Computed values

formula & space group & system & functional & remark & result \\
\hline
cubic Tl2Ni2O7 & No. 227 & temperature: 900, bands: hse06, carriers: electrons, doping: 19 & perturbation theory (r²SCAN+U) & - & electronic relative permittivity εel provided to AMSET 11.7 \\
Y2O2Te & P-3m1 & - & r²SCAN & without LO-TO splitting & highest Γ-point phonon frequency 455 cm^-1 \\
CoZnInGa & P42nm & - & r²SCAN & - & net spin moment 0.0 μB/atom \\
orthorhombic Ti4NbN3 & No. 63 & - & r²SCAN & - & V/N 12 A^3/atom \\
cubic Ca6ZrO8 & No. 225 & - & r²SCAN & - & V/N 14 A^3/atom \\
cubic Cu3ZnS4 & No. 215 & - & r²SCAN & - & modulus of rigidity 21 GPa; Young's modulus 59 GPa \\
trigonal Li3YSb2 & No. 164 & (0001) surface plane & r²SCAN+rVV10 & - & VBM depth below vacuum 3.2 eV \\
orthorhombic BaTaVO6 & No. 26 & - & r²SCAN+rVV10 & - & ΔHf -3.0 eV per atom \\